Calculated properties

PbAlGeH (P3m1); r2SCAN; unit cell dimension a 4.198 Å; ρ 6.602 g/cc; mean distance to the closest neighbouring atom 2.110 Å; average distance from Pb to its 3 nearest neighbors 2.546 Å